Calculated properties

- amorphous InGaZnO4 (cooled at 270 K/ps), In atom (bonded to 5 O; 3.58 Å from the defect) at interstitial H (charge +1; as a hydroxyl; nearest metals In at 2.7 Å, Zn at 2.8 Å, In at 2.8 Å, In at 3.1 Å and In at 3.1 Å): DFT-r2SCAN (remark: such values missed their lab check, which had only other elements; a learned potential made the glass; includes a lasting rearrangement of the glass; the sign means little, as η is near 1) quadrupole coupling C_Q of ¹¹⁵In 275 MHz, field-gradient asymmetry η 0.98